Calculated properties

interstitial Cl near the interface of SiO2 on Si3N4, 2.5 Å into the amorphous SiO2 from interface 2, bonded to 1 N at charge +1, bonded to 1 Si at charge -1 by HISS (remark: one site in one model; shallow levels aren't counted; its depth differs with its charge) → stable charge with the Fermi level at the VBM of amorphous Si3N4 1 e, stable charge with the Fermi level at the CBM of amorphous Si3N4 -1 e
interstitial H near the a-Al2O3/a-Si3N4 interface, site in a-Si3N4 at 4.0 Å from interface no. 2, coordinated by 1 N in the +1 state and by 1 N in the -1 state by r²SCAN (remark: one site in one model; shallow levels aren't counted; the H stays a proton, with its electrons on the stack's own atoms) → stable charge with the Fermi level at the VBM of amorphous Si3N4 1 e, stable charge with the Fermi level at the CBM of amorphous Si3N4 -1 e